Calculated properties

Calculations on YNiSi (#62) with DFT-PBE yield a crystal density of 5.67 g cm⁻³, a formation energy with respect to competing phases of -25 meV per atom, an E_coh of 5.33 eV per atom and a DOS at the Fermi level of 0.60 per eV per atom. Calculations on InNbTeO5(TeO3) (#29) with DFT-r2SCAN yield a crystal density of 6.10 g cm⁻³, a formation energy with respect to competing phases of -7 meV per atom and an E_coh of 4.80 eV per atom. Calculations on CuNbF6 (C2/m) with DFT-r2SCAN yield a crystal density of 3.78 g cm⁻³, a formation energy with respect to competing phases of 32 meV per atom and an E_coh of 4.77 eV per atom. Calculations on Ca4SiN4 (#14) with DFT-r2SCAN yield a crystal density of 3.04 g cm⁻³, a formation energy with respect to competing phases of -8 meV per atom and an E_coh of 4.83 eV per atom. Calculations on SrAlBS4 (#125) with DFT-PBE yield a crystal density of 2.78 g cm⁻³, a formation energy with respect to competing phases of 96 meV per atom and an E_coh of 4.48 eV per atom. With r2SCAN+D4, we obtain for 3R-MoS2 (R3m) a crystal density of 4.89 g cm⁻³ and a formation energy with respect to competing phases of -256 meV per atom. When it is measured, the density is 5.0098 g/cm³ (3R, single crystal). Calculations on Rh3AsTe3 (#8) (nonmagnetic calculation) with DFT-r2SCAN yield a crystal density of 8.66 g cm⁻³, an E_coh of 4.12 eV per atom and a DOS at the Fermi level of 0.477 per eV per atom. Calculations on BaRuP (P4/mmm) (no spin) with r2SCAN+rVV10 yield a crystal density of 5.59 g cm⁻³, an E_coh of 5.08 eV per atom and a DOS at the Fermi level of 0.614 per eV per atom. With DFT-r2SCAN, we obtain for delafossite YCuO2 (#166) a crystal density of 5.00 g cm⁻³, a formation energy with respect to competing phases of 19 meV per atom and an E_coh of 6.00 eV per atom. Calculations on SrCuPS4 (#40) with DFT-r2SCAN yield a crystal density of 3.30 g cm⁻³, a formation energy with respect to competing phases of 26 meV per atom and an E_coh of 3.99 eV per atom. Calculations on β-hafnium nitride iodide with r2SCAN+D4 yield a crystal density of 8.47 g cm⁻³ and a formation energy with respect to competing phases of 53 meV per atom. Calculations on Sc3InO (#221) with DFT-r2SCAN yield a crystal density of 5.06 g cm⁻³, a formation energy with respect to competing phases of -25 meV per atom, an E_coh of 5.08 eV per atom and a DOS at the Fermi level of 0.65 per eV per atom. Calculations on Na4CO4 (#2) with DFT-r2SCAN yield a crystal density of 2.76 g cm⁻³, a formation energy with respect to competing phases of 88 meV per atom and an E_coh of 4.20 eV per atom. Calculations on Sm6Cu16Al7 (#8) with DFT-r2SCAN yield a crystal density of 7.34 g cm⁻³, a formation energy with respect to competing phases of 31 meV per atom and a DOS at the Fermi level of 0.49 per eV per atom. Calculations on CsRu2P2 (#38) with r2SCAN+rVV10 yield a crystal density of 5.51 g cm⁻³, a formation energy with respect to competing phases of 66 meV per atom, an E_coh of 4.91 eV per atom and a DOS at the Fermi level of 0.41 per eV per atom. With DFT-r2SCAN, we obtain for CuTcO4 (#227) a crystal density of 4.83 g cm⁻³, a formation energy with respect to competing phases of 53 meV per atom and an E_coh of 4.82 eV per atom. With r2SCAN+rVV10, we obtain for GaTeI (#58) a crystal density of 5.18 g cm⁻³, a formation energy with respect to competing phases of -29 meV per atom and an E_coh of 2.81 eV per atom. In the lab, GaTeI (phase not stated) shows a density of 4.75 g/cm³. Calculations on Np2SbAs (R-3m) with DFT-r2SCAN yield a crystal density of 9.55 g cm⁻³, a formation energy with respect to competing phases of -64 meV per atom, an E_coh of 4.78 eV per atom and a DOS at the Fermi level of 0.13 per eV per atom. With DFT-r2SCAN, we obtain for Ca3PH2Br (#123) a crystal density of 2.22 g cm⁻³ and a formation energy with respect to competing phases of 205 meV per atom. Calculations on SrSbS3 (#9) with r2SCAN+rVV10 yield a crystal density of 3.62 g cm⁻³ and an E_coh of 3.91 eV per atom. Calculations on Sr2FeTiO6 (#123) with r2SCAN+U yield a crystal density of 5.32 g cm⁻³, a formation energy with respect to competing phases of 10 meV per atom and a DOS at the Fermi level of 0.07 per eV per atom. Calculations on YGaI (#164) with r2SCAN+rVV10 yield a crystal density of 5.53 g cm⁻³, a formation energy with respect to competing phases of -72 meV per atom, an E_coh of 4.17 eV per atom and a DOS at the Fermi level of 0.21 per eV per atom. With r2SCAN+rVV10, we obtain for lithium zinc orthogermanate (#82) a crystal density of 4.21 g cm⁻³, a formation energy with respect to competing phases of 15 meV per atom and an E_coh of 4.61 eV per atom. Calculations on ScCuGe2 (P4/nmm) with DFT-r2SCAN yield a crystal density of 6.35 g cm⁻³, a formation energy with respect to competing phases of 92 meV per atom, an E_coh of 4.36 eV per atom and a DOS at the Fermi level of 0.40 per eV per atom. Calculations on KSrBi2O6 (#26) with DFT-PBEsol yield a crystal density of 7.09 g cm⁻³ and a DOS at the Fermi level of 0.11 per eV per atom. With DFT-PBE, we obtain for CsLaRu4Ge4 (#123) a crystal density of 7.06 g cm⁻³, a formation energy with respect to competing phases of 82 meV per atom, an E_coh of 5.05 eV per atom and a DOS at the Fermi level of 0.78 per eV per atom. With r2SCAN+rVV10, we obtain for CsRuCuAs2 (I-4m2) a crystal density of 6.32 g cm⁻³, an E_coh of 3.90 eV per atom and a DOS at the Fermi level of 0.479 per eV per atom. Calculations on YbPtBi (F-43m) with r2SCAN+rVV10 yield a crystal density of 12.91 g cm⁻³, a formation energy with respect to competing phases of -82 meV per atom and an E_coh of 4.61 eV per atom. Calculations on MgHf2ZrN4 (I4/mmm) with DFT-r2SCAN yield a crystal density of 9.63 g cm⁻³, a formation energy with respect to competing phases of 19 meV per atom, an E_coh of 6.72 eV per atom and a DOS at the Fermi level of 0.21 per eV per atom. Calculations on SrBiS2F (#129) with r2SCAN+rVV10 yield a crystal density of 5.58 g cm⁻³, a formation energy with respect to competing phases of -6 meV per atom and an E_coh of 4.33 eV per atom. Calculations on AuPo (C2/m) with r2SCAN+rVV10 yield a crystal density of 12.33 g cm⁻³, an E_coh of 3.11 eV per atom and a DOS at the Fermi level of 0.282 per eV per atom. With DFT-r2SCAN, we obtain for Th27As2O51 (#119) a crystal density of 9.76 g cm⁻³, a formation energy with respect to competing phases of 98 meV per atom and an E_coh of 7.87 eV per atom.